Simulation summary

When rhombohedral rubidium lutetium oxide (RbLuO2) (space group R-3m, No. 166) is calculated with G₀W₀@r²SCAN (with r²SCAN's spin-orbit coupling added), the calculated least direct gap by G0W0 with spin-orbit coupling is 5.66 eV and the calculated excess of the least direct gap over the band gap by G0W0 with spin-orbit coupling is 0.06 eV.
We ran G₀W₀@r²SCAN (with r²SCAN's spin-orbit coupling added) on TlAg(NO2)2 (space group C2/m) and found that its calculated least direct gap by G0W0 with spin-orbit coupling is 3.23 eV and its calculated excess of the least direct gap over the band gap by G0W0 with spin-orbit coupling is 0.20 eV.
When tetragonal thallium strontium fluoride (TlSrF3) (space group P4/nmm, No. 129) is calculated with G₀W₀@r²SCAN (with r²SCAN's spin-orbit coupling added), the calculated least direct gap by G0W0 with spin-orbit coupling is 6.24 eV and the calculated excess of the least direct gap over the band gap by G0W0 with spin-orbit coupling is 0.30 eV.
We ran G₀W₀@r²SCAN (with r²SCAN's spin-orbit coupling added) on NaLaO2 (space group I41/amd) and found that its calculated least direct gap by G0W0 with spin-orbit coupling is 5.20 eV and its calculated excess of the least direct gap over the band gap by G0W0 with spin-orbit coupling is 0.00 eV.
We ran G₀W₀@r²SCAN (with r²SCAN's spin-orbit coupling added) on orthorhombic Li3TaO4 (lithium orthotantalate) (space group Pmn21, No. 31) and found that its calculated least direct gap by G0W0 with spin-orbit coupling is 8.23 eV and its calculated excess of the least direct gap over the band gap by G0W0 with spin-orbit coupling is 0.26 eV.
We ran G₀W₀@r²SCAN (with r²SCAN's spin-orbit coupling added) on TlAgHgTeSe (space group Cmc21) and found that its calculated least direct gap by G0W0 with spin-orbit coupling is 1.67 eV and its calculated excess of the least direct gap over the band gap by G0W0 with spin-orbit coupling is 0.24 eV.
When cubic cesium lead chloride is calculated with G₀W₀@r²SCAN (with r²SCAN's spin-orbit coupling added), the calculated least direct gap by G0W0 with spin-orbit coupling is 2.46 eV and the calculated excess of the least direct gap over the band gap by G0W0 with spin-orbit coupling is 0.00 eV.
When monoclinic LiAuF4 (lithium tetrafluoroaurate) (space group C2/m, No. 12) is calculated with G₀W₀@r²SCAN (with r²SCAN's spin-orbit coupling added), the calculated least direct gap by G0W0 with spin-orbit coupling is 6.23 eV and the calculated excess of the least direct gap over the band gap by G0W0 with spin-orbit coupling is 0.07 eV.
When orthorhombic Al(OH)3 (aluminum hydroxide) (space group P212121, No. 19) is calculated with G₀W₀@r²SCAN, the calculated least direct gap by G0W0 with spin-orbit coupling is 9.69 eV and the calculated excess of the least direct gap over the band gap by G0W0 with spin-orbit coupling is 0.03 eV.
We ran G₀W₀@r²SCAN on tetragonal MgF2·4H2O (space group I4/m, No. 87) and found that its calculated least direct gap by G0W0 with spin-orbit coupling is 10.01 eV and its calculated excess of the least direct gap over the band gap by G0W0 with spin-orbit coupling is 0.10 eV.
When tetragonal barium rhodium hydride (Ba2RhH5) (space group I4mm, No. 107) is calculated with G₀W₀@r²SCAN (with r²SCAN's spin-orbit coupling added), the calculated least direct gap by G0W0 with spin-orbit coupling is 0.90 eV and the calculated excess of the least direct gap over the band gap by G0W0 with spin-orbit coupling is 0.02 eV.
When cubic perovskite cesium calcium bromide is calculated with G₀W₀@r²SCAN (with r²SCAN's spin-orbit coupling added), the calculated least direct gap by G0W0 with spin-orbit coupling is 7.35 eV and the calculated excess of the least direct gap over the band gap by G0W0 with spin-orbit coupling is 0.18 eV.